the hafnium zirconium titanium sulfide HfZrTiS6 (space group Cm, monoclinic) (+2.4% uniaxial strain along [010]) was studied in DFT (LDA), where its calculated lowest direct band-gap energy E_dir equals 0.396 eV. Within DFT-HSE06, AlB4N5 (space group Imm2, orthorhombic) is found to have a calculated lowest direct band-gap energy E_dir of 4.739 eV. Within DD-r2SCANH, HfSiC2 (space group P6_3mc, hexagonal) (at 5 GPa) is found to have a calculated lowest direct band-gap energy E_dir of 1.797 eV. the beryllium zinc telluride BeZn3Te4 (space group P-4m2, tetragonal) (-1.2% biaxial strain in the (100) plane) was studied in DFT-HSE06, where its calculated lowest direct band-gap energy E_dir equals 2.613 eV. Within DFT-HSE06, tungsten oxytetrachloride (WOCl4) (space group I4, tetragonal) (+1% biaxial strain in the (001) plane, other dimensions held) is found to have a calculated lowest direct band-gap energy E_dir of 2.669 eV. Within DSH, TeCl3 (space group Cm, monoclinic) (at 2 GPa) is found to have a calculated lowest direct band-gap energy E_dir of 4.571 eV. Within DFT-r2SCAN, CaRhO6Cl (space group P312) is found to have a calculated lowest direct band-gap energy E_dir of 1.447 eV. chalcopyrite BeSiAs2 (space group I-42d) was studied in DFT-HSE06, where its calculated lowest direct band-gap energy E_dir equals 1.697 eV. the calcium platinum selenide Ca2PtSe (space group R-3m, rhombohedral) was studied in DD-RSH-CAM, where its calculated lowest direct band-gap energy E_dir equals 1.647 eV. Within DFT-r2SCAN, Ge3Si7 (space group Imm2, orthorhombic) (-0.5% uniaxial strain along [010]) is found to have a calculated lowest direct band-gap energy E_dir of 0.610 eV. Within r2SCANh, the aluminum indium nitride AlInN2 (space group P-4m2, tetragonal) is found to have a calculated lowest direct band-gap energy E_dir of 2.192 eV. As measured, Al0.5In0.5N (alloy, wurtzite, P63mc) has an optical gap of 2.56 eV (film, sputtered on sapphire, degenerate n-type 10^20-10^21 cm-3, Burstein-Moss shifted). BeHg3S4 (space group I-42m) (+1% biaxial strain in the (001) plane, other dimensions held) was studied in GW (G0W0@r2SCAN), where its calculated lowest direct band-gap energy E_dir equals 1.265 eV.